When F trapped at a vacancy in Al in Fm-3m (F next to 3 Al) is calculated with r2SCAN+rVV10 on rescaled r2SCAN geometries (remark: not checked against measurements), the binding energy of interstitial F to the vacancy (positive if they attract, without zero-point energy) is 1.09 eV and the binding energy of interstitial F to the vacancy (positive if they attract, with zero-point energy from r2SCAN) is 1.08 eV. We ran RPBE on rescaled r2SCAN geometries on F trapped at a vacancy of Al in TiAlN2 in I41/amd (F next to 1 Al and 2 Ti and 4 N, one Ti atom moved from its own site to a site of Al) (remark: not checked against measurements; the lone vacancy reconstructs, with one Ti atom moved from its own site to a site of Al) and found that its binding energy of interstitial F to the vacancy (positive if they attract, without zero-point energy) is 0.98 eV and its binding energy of interstitial F to the vacancy (positive if they attract, with zero-point energy from r2SCAN) is 0.97 eV. When F at a vacancy trap on the Ti sublattice of titanium trialuminide in I4/mmm (nearest neighbors of F: 3 Al) is calculated with RPBE on rescaled r2SCAN geometries (remark: not checked against measurements), the binding energy of interstitial F to the vacancy (positive if they attract, without zero-point energy) is 1.60 eV and the binding energy of interstitial F to the vacancy (positive if they attract, with zero-point energy from r2SCAN) is 1.62 eV. When F trapped at a vacancy of Mo in Mo3Al in Pm-3n (F next to 1 Al and 2 Mo) is calculated with r²SCAN (remark: not checked against measurements), the binding energy of interstitial F to the vacancy (positive if they attract, without zero-point energy) is 3.13 eV and the binding energy of interstitial F to the vacancy (positive if they attract, with zero-point energy) is 3.17 eV.